1. NaY$_{2}$Au$_{4}$ in No. 139: r²SCAN net magnetic moment 0.00 μB per atom